Formula	Space group	Case	Functional	Remark	Result
ceria (CeO2)	-	phosphorus on the oxygen site (PO)	r2SCAN	-	Bader charge on P for defect charge state q = +7 3.87 e; Bader charge on P for defect charge state q = +5 2.43 e; Bader charge on P for defect charge state q = +3 1.44 e; Bader charge on P for defect charge state q = -1 -0.78 e
wurtzite-type GaN with magnesium substituted on 16.7% and niobium on 8.33% of the cation sites	-	stress-free, one quasi-random Ga36Mg8Nb4N48 cell	r2SCAN	not checked against measurements	kt² 3.0 %
the reaction CH3CH2C* → CH3CHC* + H* on Ni/Si-terminated NiSi(010) (axes b < a < c)	-	-	r2SCAN+rVV10//rev-vdW-DF2	the same calculation in rev-vdW-DF2 missed its lab check	intrinsic activation energy of the surface step, from the adsorbed reactant 0.55 eV
filled skutterudite LaOs4Sb12	-	r2SCAN structure	r2SCAN + Boltzmann transport with a constant mean free path	this method missed its lab check	Hall carrier concentration n_H at 295 K (from the magnitude of the mean R_H) 0.299 ×10²² cm⁻³; 295 K Hall mobility per nm of MFP 5.81 cm²/(V s)
reaction [NiF2(H2O)4](aq) ⇌ [NiF2(OH)(H2O)3]⁻(aq) + H⁺(aq)	-	-	LC-ωPBE-D3(BJ)/SMD//B3LYP-D4 with no outer waters and a literature proton hydration energy	the same calculation in ωB97M-V/SMD missed its lab check; the method's mean absolute error on like measurements is 4.1 log units	pKa (25 °C) 16.7
the aqueous cleavage of the Si-O bond of Si(OH)3-OSi(OH)3 (a cluster model of SiO2) by water	-	3 further explicit waters, in pure water, an alternative to the lowest path found, associative path	DLPNO-CCSD(T)/CBS//B3LYP-D4 plus ωB97M-V/SMD solvation	this method missed its lab check	Gibbs free energy barrier at 25 °C (largest rise from the reactants or any preceding minimum) 92.7 kJ mol⁻¹
β-Ga2O3	C2/m	N on O's site next to a vacancy of Ga, charge -1, spin 1/2, on the Ga site with 4 O at a mean 1.84 Å and the O site with 3 Ga at a mean 1.87 Å, about C1 symmetry, nucleus: Ga with 6 O at 1.93 to 2.05 Å, 2.9 Å from the atom with the most spin	PBEsol on HSE06 geometries	this charge is never the stable one; the isotropic part lacks core polarization	⁶⁹Ga isotropic hyperfine coupling 22.1 MHz; anisotropic part (A∥ − a_iso)/2 of the ⁶⁹Ga hyperfine interaction 2.66 MHz
an extra In atom in amorphous sp²-bonded BN	-	mean over cells' lowest sites	DD-PBE0 on r2SCAN geometries	not checked against measurements; the glass is a bond-switching model; charge or spin leaves the guest in some cells; this method may prefer other sites; an electronic state is unsure; inside a band	(3+/2+) thermodynamic transition level above the valence band edge -0.17 eV
β-Si3N4(0001) covered with NH2 (6.0 nm⁻²) and NH (6.0 nm⁻²)	-	band of the Si-C stretch of CH3 bonded to Si (mixed with the skeletal bend at Si bonded to C and three N; rock of CH3 bonded to Si; the lower in wavenumber of 2 such; one mode per cell) at the reacting site after the step N-H* + SiMe2(NMe2)2 → N-SiMe(NMe2)2* + CH4, 1.5 nm² cell	PBEsol	such values missed their lab check in r2SCAN+rVV10; the product may have lower forms	ω_harm 700 cm⁻¹
α-Al2O3	R-3c	complex of carbon on the oxygen site and carbon on the oxygen site (CO–CO), charge -1, C1 symmetry, local vibrational mode: the 2nd highest of 2	r2SCAN	its lab check passed, but had no case like this; may lie within the host's longitudinal optical band	harmonic vibrational wavenumber 920 cm⁻¹; harmonic vibrational frequency with carbon-13 substituted for both of the defect's carbon-12 atoms 910 cm⁻¹; harmonic LVM frequency (one oxygen close to the defect as ¹⁸O instead of ¹⁶O) 908 cm⁻¹
Lu,Ta-codoped polar orthorhombic Hf0.5Zr0.5O2 (Pca2₁) with 6.25% Lu and 6.25% Ta on the cation sites	-	stress-free, one quasi-random Hf14Zr14Lu2Ta2O64 cell, uniform polarization reversal with the polar and spacer layers swapping roles	HSE06 on r2SCAN+rVV10 geometries	another path to the same state is lower	calculated E_gap (at the transition state) 5.8 eV
decomposition of adsorbed Al(CH3)3 to adsorbed Al(CH3)2 and CH3 over the rhodium (111) surface with 7.0 preadsorbed CH3 per square nanometer	-	1.01 nm² cell	harmonic transition-state theory on rev-vdW-DF2	this method missed its lab check on clean surfaces' barriers; the saddle has no imaginary mode on a rigid slab; the saddle is mainly another motion than the bond's breaking; may be too fast, as any rise to the separated fragments isn't counted	log10(k_f/s⁻¹) at 200 °C 2.5; log10(k_f/s⁻¹) at 300 °C 3.7; log10(k_f/s⁻¹) at 400 °C 4.6; log10 of the reactive uptake coefficient at 300 °C, excluding site blocking by the layer -9.5
reaction 5 Al(CH3CH(CH2)CH3)3(g) + TiCpCl3(g) → Al3Ti(s) + AlCp(g) + AlCl3(g) + 15 CH3C(CH2)CH3(g) + 15/2 H2(g)	-	-	ωB97M-V with measured sublimation enthalpies and rev-vdW-DF2's formation energy of the solid	this method missed its lab check	reaction enthalpy at 298 K 10.21 eV
Si(100)-(2×1), with one H on each dimer atom, carrying the product of Mo(CO)6 → Mo(CO)5* + CO	-	H2 adsorbed, 1.18 nm² cell	rev-vdW-DF2//r2SCAN+rVV10	not checked against measurements	energy change on adsorption of the intact molecule (negative if bound) -0.07 eV
a-InGaZnO (In:Ga:Zn = 5:1:6)	-	In atom (bonded to 5 O; 3.74 Å from the defect) at an O vacancy (charge +2; the missing O was bonded to 1 In and 3 Zn; nearest metals Zn at 2.0 Å, In at 2.3 Å, Zn at 2.4 Å, Zn at 2.5 Å and In at 3.6 Å)	r2SCAN	not checked against measurements; a learned potential made the glass; without the cell's charged background, about 0.2 eV higher per unit of positive charge; with the core hole its sign may differ	initial-state In 1s core-level binding energy shift relative to the In average in the defect-free film 0.37 eV; ΔE_B(In 1s, initial state) with respect to the same site in the defect-free cell 0.03 eV
alpha-quartz SiO2	P3221	selenium on the oxygen site (SeO), net spin 1 μB at charge -1 and 0 μB at charge -2, in a metastable form at charge -2	DD-r2SCAN	one charge is never the lowest (negative U); it has rearranged away from the named sites	configuration-coordinate difference ΔQ between the q = -1 and q = -2 equilibrium geometries 17.22 amu^½ Å; maximum atomic displacement between charge states -1 and -2 1.21 angstrom
HF-induced splitting of Ge(OH)F2-OGe(OH)3 (GeO2 model cluster) at its Ge–O bond under aqueous conditions	-	3 further explicit waters, etchant at 1 mol/L, an alternative to the lowest path found, associative path	PBE0-D3(BJ)/SMD//B3LYP-D4	this method missed its lab check	Gibbs free energy barrier at 25 °C (largest rise from the reactants or any preceding minimum) 37.3 kJ mol⁻¹
the gas-phase dissociation SiMe2(iPr)⁺ → SiMe2⁺ + iPr	-	-	ωB97M-V//ωB97X-D3(BJ)	not checked against measurements	dissociation energy D_0 4.02 eV
the aqueous conversion of [InCl2(H2O)4]⁺ (octahedral, singlet) to [InCl2(H2O)5]⁺ (pentagonal bipyramidal, singlet)	-	balanced by liquid water	LC-ωPBE-D3(BJ)/SMD//B3LYP-D4 with no outer waters	not checked against measurements	ΔG°(25 °C) 27.7 kJ mol⁻¹
Re_Zr in freestanding 1L ZrNCl (β phase)	-	-	HSE06	r2SCAN+rVV10 and HSE06 give different structures; such sites, shapes and spins missed their lab check	distance from Re to the nearest N atom, charge state q = 0 2.07 angstrom; Bader net charge on rhenium in charge state 0 1.82 e
electron-induced dipolar dissociation of gaseous InFI into F⁻ and InI⁺	-	-	B2GP-PLYP-D3(BJ)//ωB97X-D3(BJ)	not checked against measurements	thermochemical onset at 0 K 8.18 eV
2H-MoTe2	P63/mmc	Ti on Mo's site, with the pure elements as reservoirs	HSE06	a hybrid suits this metal reservoir poorly; not checked against measurements	defect formation energy with E_F halfway between the VBM and CBM -0.94 eV; preferred defect charge q with the electron chemical potential at mid-gap -1 e; formation energy at the VBM for charge state 0 -0.68 eV; formation energy at the VBM for charge state -1 -0.33 eV; formation energy at the VBM for charge state -2 0.40 eV
surface reaction Si3H8* → SiH3SiHSiH3* + H* on the Si-terminated MnP-type RhSi(011) surface (axes b < a < c)	-	-	harmonic transition-state theory on rev-vdW-DF2	this method missed its lab check on barriers; an adsorbate has partly split; it probably has a faster way to split	log10 k_b (s⁻¹ per site, unit coverages) at 300 °C -2.0
Cu adatom on a free-standing 1T-HfSe2 monolayer containing a single top-layer Se vacancy	-	-	rev-vdW-DF2 on r2SCAN+rVV10 geometries	the same calculation in r2SCAN+rVV10 missed its lab check	E_sheet + E_free atom − E_sheet+atom at the most stable site 3.31 eV; energy of the transition state for crossing the sheet, with the free atom as zero -2.27 eV; ΔE_min (ref. adatom on pristine sheet) -0.78 eV; energy change from an adatom on the pristine sheet to the transition state for crossing the sheet 0.26 eV